Computed values

Within r2SCAN meta-GGA, TiNb₂Mo(110) (space group Fm-3m) (6.8 Å film) is found to have a work function φ of 4.58 eV.
A Sb-for-Te substitution (next to 1 Ti and 2 Zr) in ordered Hf₀.₂₅Zr₀.₅Ti₀.₂₅Te₂ (space group P2/m) (1 in 16) was studied in OFR2 (remark: doubtful: it includes the strain energy of another functional's geometry), where its substitution energy E_sub equals 1.26 eV.
Within DFT (PBEsol), Rh₃Ru₄Ti (space group Pmm2) is found to have an E_f of -0.15 eV/atom.
Within HISS, the (001) surface of H2InPO5 (space group P-1) (13.0 Å film) is found to have a valence band maximum below the vacuum level of 9.13 eV.